Calculated properties

| Compound | Case | Functional | Remark | Result |
|---|---|---|---|---|
| amorphous SiO2 slab bearing 4.1 OH per square nanometer of surface | band of the twist of SiH2 bonded to I and O (one mode per cell) at the reacting site after the step O-H* + SiH2I2 → O-SiH2I* + HI, A_cell = 1.5 nm² | r2SCAN+rVV10 | such values missed their lab check in r2SCAN+rVV10; one small patch, and a learned potential made the glass; the product may have lower forms | harmonic wavenumber 745 cm-1; harmonic wavenumber with D in place of H 552 cm-1 |
| Si(100)-(2×1), with one NH2 and one H on each dimer, and every NH2 on the same side of the row | band of the symmetric Mo-O stretch of O bonded to Mo (one mode per cell) at the reacting site after the step N-H* + MoO2Cl2 → N-MoO2Cl* + HCl, 1.2 nm² cell | DFT (PBEsol) | the product may have lower forms | harmonic wavenumber 981 cm-1 |